Q: What does PBEsol give for a (110)-oriented ScSeS surface in No. 12 (14.5 Å thick)?
A: The valence band maximum below the vacuum level is 4.3 eV.

Task: estimate the PBEsol result for the (001) surface plane of barium tin oxide BaSn<sub>2</sub>O<sub>3</sub> in No. 74 (10.3 Å thick).
Answer: valence band maximum below the vacuum level 4.2 eV

Q: What does PBEsol give for the (010) surface of CdZn4S2Te3 in Cm (6.2 Å film)?
A: The valence band maximum below the vacuum level is 5.5 eV.

Q: What does PBEsol give for a (110)-oriented ordered Ge<sub>0.75</sub>Si<sub>0.25</sub> surface in No. 122 (d<sub>slab</sub> = 7.9 Å, hydrogen termination)?
A: The valence band maximum below the vacuum level is 4.5 eV.

Task: estimate the optB88-vdW result for the (110) surface of KInSe in Cmcm (11.8 Å film).
Answer: valence band maximum below the vacuum level 4.1 eV

Q: What does BEEF-vdW give for the (100) surface plane of bismuth aluminum oxide BiAlO<sub>3</sub> in No. 62 (5.4 Å thick)?
A: The valence band maximum below the vacuum level is 5.4 eV.

Task: estimate the LDA result for a (010)-oriented ordered InP<sub>0.25</sub>As<sub>0.75</sub> surface in No. 8 (4.3 Å thick).
Answer: valence band maximum below the vacuum level 5.3 eV

Q: What does HSE06 give for the (11-20) surface of NaBeSb in P63/mmc (6.2 Å film)?
A: The valence band maximum below the vacuum level is 4.8 eV.

Task: estimate the LDA result for the (100) surface of SrIn2I4 in C2/m (6.1 Å film).
Answer: valence band maximum below the vacuum level 5.9 eV

Task: estimate the HISS+SOC result for the (100) surface plane of indium gallium antimonide In<sub>5</sub>GaSb<sub>6</sub> in No. 5 (13.7 Å thick).
Answer: valence band maximum below the vacuum level 4.9 eV

Task: estimate the HISS result for the (11-20) surface plane of lanthanum palladium phosphide LaPdP in No. 194 (6.3 Å thick).
Answer: valence band maximum below the vacuum level 3.7 eV

Task: estimate the r2SCAN result for the (110) surface plane of zirconium tin telluride ZrSnTe<sub>4</sub> in No. 74 (11.2 Å thick).
Answer: valence band maximum below the vacuum level 5.5 eV

Q: What does mTASK give for a two-dimensional crystal of ordered PtSe<sub>1.5</sub>Te<sub>0.5</sub> in No. 12 (3L)?
A: The valence band maximum below the vacuum level is 4.5 eV.

Q: What does PBEsol give for a (110)-oriented chalcopyrite ZnSnN<sub>2</sub> surface in No. 122 (6.7 Å thick)?
A: The valence band maximum below the vacuum level is 5.5 eV.

Q: What does r2SCAN give for a sheet of InGaSTe (remark: doubtful)?
A: The valence band maximum below the vacuum level is 5.3 eV.

Task: estimate the PBEsol result for a (010)-oriented K<sub>2</sub>CdSbH surface in No. 11 (9.6 Å thick).
Answer: valence band maximum below the vacuum level 3.4 eV

Task: estimate the GAM result for a two-dimensional crystal of LaAt<sub>3</sub> in No. 63 (2L).
Answer: valence band maximum below the vacuum level 5.3 eV

Q: What does HSE06 give for the (010) surface plane of cesium silver chloride Cs<sub>2</sub>AgCl<sub>7</sub> in No. 139 (3.8 Å thick)?
A: The valence band maximum below the vacuum level is 7.2 eV.

Task: estimate the r2SCAN result for a (11-20)-oriented ordered In<sub>0.5</sub>Ga<sub>0.5</sub>F<sub>3</sub> surface in No. 148 (10.3 Å thick).
Answer: valence band maximum below the vacuum level 10.1 eV

Task: estimate the rev-vdW-DF2 result for a (110)-oriented ordered Mg<sub>0.5</sub>Cd<sub>0.5</sub>S<sub>0.5</sub>Se<sub>0.5</sub> surface in No. 31 (10.8 Å thick).
Answer: valence band maximum below the vacuum level 6.2 eV

Q: What does PBEsol give for the (11-20) surface plane of calcium mercury bromide CaHgBr<sub>2</sub> in No. 166 (4.1 Å thick)?
A: The valence band maximum below the vacuum level is 5.6 eV.

Task: estimate the r2SCAN result for the (100) surface plane of cesium copper gold bromide Cs<sub>2</sub>CuAuBr<sub>6</sub> in No. 139 (7.5 Å thick).
Answer: valence band maximum below the vacuum level 6.2 eV

Q: What does r2SCAN give for the (100) surface plane of barium aluminum sulfide BaAl<sub>2</sub>S<sub>4</sub> in No. 97 (15.3 Å thick)?
A: The valence band maximum below the vacuum level is 6.4 eV.

Task: estimate the r2SCAN result for a (010)-oriented Sc<sub>4</sub>N<sub>2</sub>Se<sub>3</sub> surface in No. 12 (5.5 Å thick).
Answer: valence band maximum below the vacuum level 4.4 eV